First-principles data

| compound | space group | system | functional | remark | specific surface energy [J/m2] |
|---|---|---|---|---|---|
| LaYCu2Si2 | P-3m1 | (11-20) surface, 6.2 Å film | AM05 | doubtful: it includes the strain energy of another functional's geometry | 1.72 |
| Zr₃C₂ | R-3m | (11-20)-oriented surface, slab thickness = 9.9 Å | r²SCAN | - | 2.66 |
| Ta2IrAl3 | P63/mmc | (10-10) surface, 8.9 Å film | r²SCAN+D3(BJ)-ATM+SOC | doubtful: it includes the strain energy of another functional's geometry | 2.25 |
| InAl₂NP₂ | I-4m2 | (100)-oriented surface, slab thickness = 5.6 Å | GGA-PBEsol | - | 0.95 |
| MoVC2 | P-3m1 | (10-10) surface, 7.4 Å film | DFT-LDA | - | 2.45 |
| ScRh3 | Pm-3m | (311) surface, 3.5 Å film | r²SCAN+rVV10 | - | 2.67 |
| CaIrGa4 | Pmma | (001) surface, 6.9 Å film | optB88-vdW | doubtful: it includes the strain energy of another functional's geometry | 1.05 |
| CuIrS₂ | C2/m | (100)-oriented surface, slab thickness = 11.7 Å | HSE | - | 0.81 |
| RbKSe₅ | Cm | (010)-oriented surface, slab thickness = 12.6 Å | DFT-LDA | doubtful: it includes the strain energy of another functional's geometry | 0.38 |
| ScHf₃Pt₂ | Pmc2₁ | (110)-oriented surface, slab thickness = 7.9 Å | BLYP | doubtful: it includes the strain energy of another functional's geometry | 1.47 |
| Pt₃Al₂ | P6₃/mmc | (10-10)-oriented surface, slab thickness = 9.3 Å | PET-OMat-S (machine-learned potential) | - | 1.47 |
| Rh2CoSn | I4/mmm | (100) surface, 6.0 Å film | GGA-PBEsol | - | 2.01 |
| Ag₂Cu₂In | R-3m | (10-11)-oriented surface, slab thickness = 10.0 Å | SG4 | doubtful: it includes the strain energy of another functional's geometry | 0.64 |
| Au3CuIn | P21/c | (001) surface, 16.6 Å film | HSE | doubtful: it includes the strain energy of another functional's geometry | 0.94 |
| Cd₂OSe | Cmc2₁ | (110)-oriented surface, slab thickness = 7.2 Å | DFT-LDA | doubtful: it includes the strain energy of another functional's geometry | 0.54 |
| YCoRuGe₂ | I-4m2 | (100)-oriented surface, slab thickness = 8.1 Å | r²SCAN | doubtful: it includes the strain energy of another functional's geometry | 1.99 |